DFT results

## gas-phase dissociative electron attachment e⁻ + Si(NsBu2) → Si + NsBu2⁻
B2GP-PLYP-D3(BJ)//ωB97X-D3(BJ) results
remark: not checked against measurements
thermochemical threshold at 0 K: 2.99 eV

## diamond cubic Si (space group Fd-3m), Se on Si's site, net spin 1 μB at charge +1 and 0 μB at charge 0
r²SCAN results
remark: from an extrapolated curve; such barriers missed their lab check, and real ones can be far lower
classical barrier for electron capture at charge state +1 (configuration-coordinate diagram): 0.79 eV

## a-InZnO (In:Zn = 1:3), Zn atom (bonded to 4 O at 1.93 to 2.02 Å) (the lower in coupling of 2 such), quenched, defect-free, sample ID 1
r²SCAN results
remark: such values missed their lab check; a learned potential made the glass
⁶⁷Zn NMR quadrupolar coupling parameter C_Q: -10.4 MHz
EFG asymmetry parameter η: 0.73

## additional Co atom in porous low-k organosilicate (SiCOH) containing two CH3 groups for every three Si, q = 0, ensemble mean over amorphous models, lowest-energy site in each
HSE06 on r2SCAN geometries results
remark: not checked against measurements; the glass is a bond-switching model; this method may prefer other sites
solution energy relative to an isolated Co atom: -0.56 eV

## a-GaZnO (Ga:Zn = 1:2), O atom (bonded to 1 Ga and 2 Zn at 1.84 to 1.96 Å), quenched, defect-free, sample ID 2
r²SCAN results
remark: such values missed their lab check; a learned potential made the glass
¹⁷O quadrupole coupling constant (C_Q): 2.80 MHz
EFG asymmetry parameter η: 0.74

## clean Ru(0001) surface, reaction CCTBA → Co2(CO)5(C6H10)* + CO* (CCTBA = dicobalt hexacarbonyl tert-butylacetylene), in-plane cell area 1.01 nm², pressure of the gas 10 Pa
transition-state theory on optB88-vdW//r2SCAN+rVV10 results
remark: r2SCAN+rVV10 missed its lab check on sticking probabilities; a lower path may exist; the adsorbed molecule has a nearly broken bond; with estimated vibrations
common logarithm of the forward reaction rate coefficient (per second, from the adsorbed state) at 250 °C: 10.4

## clean α-Al₂O₃(0001), C atom (in C2H5Al; bonded to 3 H and C) of reacted AlEt3 (split into C2H5Al (on O) and 2 × C2H5 (on Al)), surface concentration Γ = 0.73 nm⁻²
HSE06 ΔSCF on r2SCAN+rVV10 geometries results
remark: its lab check passed, but had no case like this; other products may be lower
EB(C 1s) (adsorbate-free surface E_vac = 0, calibrated to one experimental line): 288.88 eV

## Sn single atom + V_Se(top) in free-standing InSe monolayer
rev-vdW-DF2 on r2SCAN+rVV10 geometries results
remark: not checked against measurements; a trap on the path costs more to leave; assumes that the spin changes freely
ΔE‡ for downward passage through the sheet, relative to the landing site on the upper face: 1.75 eV
penetration barrier from below, relative to the landing site: 1.89 eV

## a-InZnO (In:Zn = 1:1), O atom (bonded to 2 In and 2 Zn at 2.00 to 2.15 Å), quenched, defect-free, sample ID 4
HSE06 on r2SCAN geometries results
remark: such values missed their lab check; a learned potential made the glass
¹⁷O quadrupole coupling constant (C_Q): 2.42 MHz

## Mg (single atom) / free-standing 1L h-BN with divacancy
HSE06+rVV10 on r2SCAN+rVV10 geometries results
remark: not checked against measurements; leaving the opening costs more
through-sheet diffusion barrier from where the atom lands: 0.18 eV

## β-Si3N4(0001) with 6.0 NH2 and 6.0 NH per nm², after adsorbing 2.7 HF per nm², 1.50 nm² cell
r2SCAN+rVV10 results
remark: from a provisional projection
⟨ICOHP⟩ of F–Si bonds, added F bound to 1 Si: -8.46 eV
ICOBI_avg (F–Si) for added F with 1 F–Si bonds: 0.61

## gaseous RuOCl, name: chlorooxoruthenium
B2GP-PLYP-D3(BJ)//ωB97X-D3(BJ) results
remark: not checked against measurements; a ground state's spin is unsure; spin-contaminated; an electronic state is unsure
vertical electron affinity: 1.87 eV

## 4H-SiC, vacancy-vacancy pair (V_C–V_Si), 4H polytype, charge -3, spin 1/2, on the hexagonal site of C and the quasi-cubic site of Si, about Cs symmetry, nucleus: C with 4 Si at 1.88 to 1.90 Å, 1.9 Å from the atom with the most spin, mean of 2 alike
r2SCAN on HSE06 geometries results
Voronoi spin population of the atom: 0.034 electrons

## a-InGaZnO₄, O atom (bonded to 1 In, 1 Ga and 2 Zn; 3.84 Å from the defect) at interstitial H (charge -1; as a hydroxyl; nearest metals Zn at 2.5 Å, Zn at 2.5 Å, Ga at 2.7 Å, In at 2.9 Å and Ga at 3.0 Å)
LAK on r2SCAN geometries results
remark: such values missed their lab check; a learned potential made the glass; it may ionize in a larger cell; metals trap two of the electrons, and in HSE06 such forms are almost never as stable as charge +1
¹⁷O quadrupole coupling constant (C_Q): -2.19 MHz

## the gas-phase reaction TiCl3(OH) → TiCl2(OH) + Cl
r2SCAN-D4//PBE0-D3(BJ) results
bond dissociation energy at 298 K (as an enthalpy): 411.7 kJ mol⁻¹

## C_Al defect in the topmost plane of the Al-terminated (110) surface of Al₃Ta, C moves off-site on relaxation
rev-vdW-DF2 results
remark: this method missed its lab check on pure metals
ΔE for host + CH₄(g) → host with C in place of one Al + 2 H₂(g) + Al(s): 3.41 eV
segregation energy relative to the equivalent site 5.3 Å below the surface (negative if this site is favored): -0.34 eV